We ran RPBE//r2SCAN+rVV10 on the ligand transfer F* + SiCl2(CH3)2 → Cl* + SiFCl(CH3)2, which hands Cl to a top Ti atom (originally bonded to 4 O and 2 F) on fluorinated anatase TiO2(101), with 10.3 F per nm² (1.16 nm² supercell) (remark: not checked against measurements) and found that its pre-reaction adsorption energy, negative for a bound state is 0.24 eV, its energy of the separated products relative to the separated reactants is -0.10 eV and its reaction energy to the adsorbed products, referenced to the separated reactants, excluding desorption is 1.41 eV.